Simulation summary

r2SCAN+rVV10 run on single lead adatom supported on monolayer ZrS2 in the 1T phase (remark: may depend on the cell and k-mesh) finished: shortest adatom–S bond length at the global-minimum site = 2.69 Å, adatom height at the lowest-energy site, relative to the outermost atom of the clean surface = 1.67 Å, QTAIM (Bader) charge at the minimum-energy site = 1.08 e, magnitude of the adatom's Hirshfeld magnetic moment (spin only) at the lowest-energy site = 0.02 μ_B
DD-r2SCAN run on monoclinic zirconium oxide, Se dopant on an O site, 3-coordinate O site, mean O–Zr bond length 2.09 Å, spin-only moments 0 μB (charge +2) and 1 μB (charge +1), charge +2 in a higher-lying local minimum (remark: it has rearranged away from the named sites; one charge is never the lowest (negative U)) finished: mass-weighted atomic displacement between the relaxed +2 and +1 charge states = 4.64 amu^½ Å, maximum atomic displacement between charge states +2 and +1 = 0.39 Å
ωB97M-V without VV10//ωB97X-D3(BJ) run on gaseous W(CO)5(thf), name: pentacarbonyl(tetrahydrofuran)tungsten finished: permanent dipole moment (PDM) = 7.74 D
r2SCAN+rVV10//rev-vdW-DF2 run on AlH(CH3)2Cl* → AlH(CH3)2* + Cl*, Al/Cu-terminated η2-CuAl(001), axes b < c < a (remark: the same calculation in rev-vdW-DF2 missed its lab check) finished: forward barrier E_a,fwd, referenced to the adsorbed reactant = 0.16 eV
r2SCAN+rVV10 on rev-vdW-DF2 geometries run on bare (111)-oriented nickel surface, ordered monolayer of the sulfonic acid C4H10O3S (R-SO3H → RSO3* + ½ H2, R = butyl) (remark: not checked against measurements; a small difference, which magnifies errors) finished: ΔE per added molecule (3.21 → 3.85 molecules/nm², ΔE < 0 favorable) = -1.4 eV, ΔE per added molecule (3.85 → 4.81 molecules/nm², ΔE < 0 favorable) = -2.0 eV
transition-state theory on rev-vdW-DF2//r2SCAN+rVV10 run on α-cristobalite SiO2(101) with 4.9 single silanols per nm², reaction O-AlEt2* + H2O2 → O-AlEt(OOH)* + C2H6 (co-reactant's ligand exchange; following O-H* + AlEt3 → O-AlEt2* + C2H6; the grafted Al is bonded to one O and one OH of the surface), 1.63 nm² cell (remark: r2SCAN+rVV10 missed its lab check on barriers) finished: log10 of the rate constant (s⁻¹) for reaction from the adsorbed state at 300 °C = 8.0, log10 of the rate constant (s⁻¹) for reaction from the adsorbed state at 400 °C = 8.7
HSE run on anatase titania, N dopant on an O site paired with a N dopant on an O site, charge -1, spin 1/2, about C1 symmetry, nucleus: Ti with 5 O at 1.92 to 2.00 Å and 1 N at 1.97 Å, 1.97 Å from the atom with the most spin (remark: this charge is never the stable one; the sign means little, as η is near 1) finished: C_Q(⁴⁷Ti) = -14.2 MHz, asymmetry of the EFG tensor = 0.95
r2SCAN-D4//ωB97X-D3(BJ) run on gas-phase EI fragmentation SbCl2(NiPr2) + e⁻ → [NiPr2]⁺ (rearrangement ion) + SbCl2 + 2e⁻ (remark: not checked against measurements) finished: thermodynamic threshold energy at 0 K = 6.90 eV
HSE06 ΔSCF on r2SCAN+rVV10 geometries run on Al2O3 (amorphous, 7.2 surface OH per nm²), surface O atom (bonded to H and Al, and to Ta of the adsorbate; level with the adsorbate-free surface's top heavy atom) beside intact adsorbed Ta(NtBu)(NEt2)3, adsorbed at a surface density of 0.45 × 10¹⁴ per cm² (remark: its lab check passed, but had no case like this; one small patch, and a learned potential made the glass; the surface is metastable, as it has a lower form; at best metastable, as a reacted form is lower) finished: BE(O 1s) relative to E_vac of the surface prior to adsorption (single-line experimental calibration) = 536.64 eV, O 1s core-level shift with respect to the substrate line = 0.65 eV
one-shot HSE06 on r2SCAN+rVV10 orbitals and geometries run on M-phase (P21/c) ZrO2 (-111) film with 6 layers of metal ions and vacuum on both sides, no surface passivation, Sr incorporated on Zr sites of the second cation layer from the top, 1 per 44 Å² cell along with 1 oxygen vacancy (remark: the same calculation in r2SCAN+rVV10 missed its lab check; includes a move of the O vacancy to the surface) finished: E_seg, energy with the dopant at the segregated site minus that with it at the film center = -0.756 eV per Sr
r²SCAN run on CuAu-I ordered In0.5Ga0.5As in P-4m2, tetragonal, He_{i} diffusion, an ordered alloy, path: the lowest for long-range travel within one plane, charge 0 (remark: not checked against measurements) finished: migration energy barrier = 0.48 eV
HSE06//r2SCAN+rVV10 run on initially bare monoclinic WO3(001), after adsorbing 0.9 HF per nm², 1.08 nm² cell finished: E_vac(modified) − E_vac(unmodified), each relative to the potential deep in the slab = 0.00 eV